compound, space group, case, functional, remark, result
cadmium zinc telluride CdZnTe₂, "P3m1, trigonal", -, PBE, -, hole eff. mass (directional harmonic avg.) 0.174 m0
Sn₃SiO₈, "Immm, orthorhombic", +1.5% biaxial strain parallel to (001), rSCAN, -, hole eff. mass (directional harmonic avg.) 1.466 m0
WMoSTe₃, "P3m1, trigonal", -1.2% biaxial strain parallel to (0001), rev-vdW-DF2, -, hole eff. mass (directional harmonic avg.) 1.481 m0; strain energy 4.060 meV/atom; ⟨σ_∥⟩ (tension positive) -2.265 GPa
gallium aluminum antimonide Ga₂Al₃Sb₅, "Imm2, orthorhombic", -1.5% biaxial strain parallel to (100), LDA, -, hole eff. mass (directional harmonic avg.) 0.125 m0
In₂ClI, "Amm2, orthorhombic", -, rev-vdW-DF2, -, hole eff. mass (directional harmonic avg.) 0.325 m0
hafnium zirconium sulfide HfZrS₄, -, freestanding sheet, optB86b-vdW, -, hole eff. mass (directional harmonic avg.) 0.260 m0
Al₃B₅N₈, "Cm, monoclinic", -, optB88-vdW, doubtful, hole eff. mass (directional harmonic avg.) 0.742 m0
GeSi₃O₈, "C2/m, monoclinic", +2% biaxial strain parallel to (100), PBEsol, -, hole eff. mass (directional harmonic avg.) 1.259 m0; strain energy 10.50 meV/atom; ⟨σ_∥⟩ (tension positive) 10.47 GPa